Computed values

With HSE06 hybrid DFT, we obtain for Ga5P2AsSb2 in Imm2 a calculated E_gap of 0.92 eV. Calculations on the (11-20) surface of YCu3P2 in P-3m1 (5.9 Å film) with DFT (PBEsol) yield a calculated E_gap of 0.00 eV. Calculations on Ta3Ir3RuAl in I4/mmm with r2SCAN meta-GGA yield a calculated E_gap of 0.00 eV. Calculations on a Ba₂SrAg(11-20) slab in R3m (9.0 Å slab) with r2SCAN meta-GGA yield a calculated E_gap of 0.00 eV. With DFT (PBEsol), we obtain for an AgAl(110) slab in P4/mmm (10.1 Å slab) a calculated E_gap of 0.00 eV. With HSE06 hybrid DFT, we obtain for a TaNbSi(110) slab in Fmmm (6.6 Å slab) a calculated E_gap of 0.00 eV. Calculations on TaTi2Nb12 in I4/m with HSE06 hybrid DFT yield a calculated E_gap of 0.00 eV. With r2SCAN meta-GGA, we obtain for a Sc₄GaGeC₂(11-20) slab in P-6m2 (6.5 Å slab) a calculated E_gap of 0.00 eV.